| Compound | Case | Functional | Remark | Result |
|---|---|---|---|---|
| gaseous RuO2Cl2 | name: dichlorodioxoruthenium | binary-encounter-Bethe (BEB) theory on G0W0 levels//ωB97X-D3(BJ) | not checked against measurements | total electron ionization (EI) cross-section maximum 14.0 Å²; electron energy at the peak of the ionisation cross section 81 eV |
| gaseous Si(SiH3)F | name: fluoro(silyl)silicon | binary-encounter-Bethe (BEB) theory on Hartree-Fock orbitals with an ωB97M-V threshold | this method missed its lab check | total electron ionization (EI) cross-section maximum 8.61 Å² |
| gaseous Co(NMe2) | name: (dimethylamido)cobalt | binary-encounter-Bethe (BEB) theory on G0W0 levels//ωB97X-D3(BJ) | not checked against measurements; a ground state's spin is unsure; spin-contaminated | total electron ionization (EI) cross-section maximum 13.9 Å²; electron energy at the peak of the ionisation cross section 80 eV |
| gaseous Si(vinyl)4 | name: tetravinylsilane | binary-encounter-Bethe (BEB) theory on G0W0 levels//ωB97X-D3(BJ) | this method missed its lab check | total electron ionization (EI) cross-section maximum 24.6 Å² |
| gaseous Me2CO | name: acetone | binary-encounter-Bethe (BEB) theory on G0W0 levels//ωB97X-D3(BJ) | this method missed its lab check | total electron ionization (EI) cross-section maximum 9.38 Å² |
| gaseous In(NMe3) | name: (trimethylamine)indium | binary-encounter-Bethe (BEB) theory on G0W0 levels//ωB97X-D3(BJ) | this method missed its lab check | total electron ionization (EI) cross-section maximum 17.4 Å² |
| gaseous InMe2Br | name: bromodimethylindium | binary-encounter-Bethe (BEB) theory on G0W0 levels//ωB97X-D3(BJ) | this method missed its lab check | total electron ionization (EI) cross-section maximum 15.4 Å² |
| gaseous InCl2(StBu) | name: (tert-butanethiolato)dichloroindium | binary-encounter-Bethe (BEB) theory on Hartree-Fock orbitals with an ωB97M-V threshold | this method missed its lab check | total electron ionization (EI) cross-section maximum 23.0 Å² |
| gaseous HfF4(thf) | name: tetrafluoro(tetrahydrofuran)hafnium | binary-encounter-Bethe (BEB) theory on G0W0 levels//ωB97X-D3(BJ) | not checked against measurements | total electron ionization (EI) cross-section maximum 19.9 Å²; electron energy at the peak of the ionisation cross section 96 eV |
| gaseous SiF4(PMe3) | name: tetrafluoro(trimethylphosphine)silicon | binary-encounter-Bethe (BEB) theory on G0W0 levels//ωB97X-D3(BJ) | this method missed its lab check | total electron ionization (EI) cross-section maximum 18.8 Å² |
| gaseous TeO2(OH) | name: hydroxodioxotellurium | binary-encounter-Bethe (BEB) theory on G0W0 levels//ωB97X-D3(BJ) | this method missed its lab check | total electron ionization (EI) cross-section maximum 9.26 Å² |
| gaseous CoCl | name: cobalt monochloride | binary-encounter-Bethe (BEB) theory on G0W0 levels//ωB97X-D3(BJ) | not checked against measurements | total electron ionization (EI) cross-section maximum 7.60 Å²; electron energy at the peak of the ionisation cross section 92 eV |
| gaseous SiMe3(nPr) | name: trimethyl(propyl)silane | binary-encounter-Bethe (BEB) theory on G0W0 levels//ωB97X-D3(BJ) | this method missed its lab check | total electron ionization (EI) cross-section maximum 22.3 Å² |
| gaseous CH3F | name: fluoromethane | binary-encounter-Bethe (BEB) theory on G0W0 levels//ωB97X-D3(BJ) | this method missed its lab check | total electron ionization (EI) cross-section maximum 4.10 Å² |
| gaseous Mo(CO)5(py) | name: pentacarbonyl(pyridine)molybdenum | binary-encounter-Bethe (BEB) theory on Hartree-Fock orbitals with an ωB97M-V threshold | not checked against measurements; its ionization threshold is unsure | total electron ionization (EI) cross-section maximum 29.6 Å²; electron energy at the peak of the ionisation cross section 86 eV |
| gaseous BOCl2 | name: dichlorooxoboron | binary-encounter-Bethe (BEB) theory on G0W0 levels//ωB97X-D3(BJ) | this method missed its lab check | total electron ionization (EI) cross-section maximum 9.24 Å² |